First-principles data

r2SCAN on HSE06 geometries gives Cr on Ti's site in rutile TiO2 (space group P42/mnm) (charge 0, spin 1, about C2 symmetry, nucleus: Ti with 6 O at 1.90 to 2.01 Å, 2.93 Å from the atom with the most spin, mean of 2 alike) (remark: hardly checked against measurements for such a metal; in a test radical the isotropic part was over 25% off the all-electron value) an A_iso(⁴⁷Ti) of -3.36 MHz and an A_dip(⁴⁷Ti) (A∥ = A_iso + 2A_dip) of -0.22 MHz.

DD-PBE0 on HSE06 geometries predicts that the Ti–La complex (Ti_Hf–La_Zr) in ordered Hf0.5Zr0.5O2 (space group Pc) (polar orthorhombic phase, Hf and Zr in alternate (001) planes, charge -2, spin 1/2, about C1 symmetry, nucleus: Ti with 7 O at 1.92 to 2.48 Å, part of the defect and with the most spin) (remark: transition-metal guests' couplings missed their lab check; much of the isotropic part may be the PAW potential's error; the orbital term is left out, and may be large) has an A_iso(⁴⁷Ti) of 45.3 MHz.